Computed values

reaction of F⁻ with SiH3-SiH3 in water breaking the Si-Si bond (cluster model of Si), 2 additional explicit water molecules, 1 M etchant, associative mechanism
functional: ωB97M-V/C-PCM//B3LYP-D4
remark: this method missed its lab check; no saddle was found, so a constrained structure stands in for it; in ωB97M-V/SMD it lies below a neighboring minimum, so is no barrier from that side
G(TS2) − G(separated reactants) for the Si–Si bond-breaking step at 25 °C: 61.7 kJ mol⁻¹